- CdSn2Se3 (Immm): SCAN atomic volume 25.9 A^3/atom
- BaCa3O4 (Cmmm): DFT-LDA atomic volume 15.0 A^3/atom
- Sc5Co4Sn (P4/mmm): DFT (PBEsol) (remark: without LO-TO splitting) ω_max(Γ) 312 cm⁻¹
- MgZn3S2Te2 (R3m, no. 160), lattice parameters set to CdZn3S2Te2 values: HSE06 hybrid DFT calculated VBM–CBM gap 1.39 eV
- CsLi3Ta4O12 (Im-3, no. 204): DFT (PBEsol) harmonic mean of the directional hole effective masses 0.897 mₑ, shear modulus (VRH average) 107.3 GPa, modulus of elasticity (Hill average) 249.9 GPa, elastic stiffness constant C11 339.2 GPa, elastic stiffness constant C12 16.38 GPa
- Mo2Fe3Al (P4/mmm, no. 123): r2SCAN meta-GGA total magnetic moment per atom 0.56 μ_B/atom
- MnAl (Pm-3m), spins up-up-down-down: PBEsol+SOC D(E) averaged from about 0.4 eV below to about 0.4 eV above E_F 1.047 states/eV per atom, maximum local spin moment 1.812 μ_B, maximum on-site orbital magnetic moment (absolute value) 0.023 μ_B, energy difference ΔE with respect to the FM-initialised solution 86.73 meV per Mn atom; vs lab value: MnAl (τ, P4/mmm): ordered moment 1.94 μB (for Mn)
- RuIn2 (I4/mcm), on the lattice of RuSn2: DFT-LDA D(E) averaged from about 0.4 eV below to about 0.4 eV above E_F 0.567 states/eV per atom
- TaVSi6C8 (Pm, no. 6), -1.5% [100] uniaxial strain: DFT (PBEsol) D(E) averaged from about 0.4 eV below to about 0.4 eV above E_F 0.242 states/eV per atom, spin polarization around the Fermi energy 1.49 %, maximum local spin moment 0.447 μ_B, strain energy 3.204 meV per atom, longitudinal stress in uniaxial tension (+) or compression (−) -5.865 GPa
- InCl3, nanosheet, lattice parameters set to InBr3 values: DFT-LDA calculated minimum direct band gap 3.618 eV
- RhCoNi2Al4 (Amm2): HSE06 hybrid DFT D(E) averaged from about 0.2 eV below to about 0.2 eV above E_F 0.237 states/eV per atom, spin polarization around the Fermi energy -0.84 %, maximum local spin moment 1.378 μ_B
- BaAl4 (I4/mmm, no. 139), biaxial ε_∥ = -0.75%, (001) plane: PET-OMAD-S (machine-learned potential) strain energy 0.713 meV per atom, ⟨σ_∥⟩ (tension positive) -0.675 GPa
- SrRu2S6 (P-31m, no. 162): DFT (PBEsol) formation energy per atom -0.61 eV/atom
- Cu2SnSiP4 (Fmm2, no. 42): N12 calculated VBM–CBM gap 0.00 eV
- Pd3Te8 (R-3), +0.8% uniaxial strain along [0001]: r2SCAN meta-GGA average strain perpendicular to the loading direction -0.264 %
- IrAgZnGa (F-43m, no. 216), lattice parameters set to IrRhZnGa values: DFT (PBEsol) average distance from each atom to its closest neighbor 2.590 Å, ⟨d⟩ from the Ag site to its 8 NNs 2.590 Å